Computed values

With LDA, we obtain for Pt$_3$Si (space group Pm-3m) an electronic DOS in a window of about ±0.2 eV centered on the Fermi energy of 0.359 states/eV per atom and a mean magnitude of the group velocity on the Fermi surface of 3.384 10⁵ m/s.
Calculations on Nb$_2$AuC (space group R3m) with r²SCAN+SOC yield an electronic DOS in a window of about ±0.2 eV centered on the Fermi energy of 0.663 states/eV per atom and a mean magnitude of the group velocity on the Fermi surface of 3.896 10⁵ m/s.